First-principles data

## Al4Ni16Nb3Ta [P-43m]
r²SCAN results
remark: doubtful: the cell and its end members may not have kept one structure
mixing enthalpy with respect to F-43m NbNi4Al and F-43m TaNi4Al: -0.246 meV atom⁻¹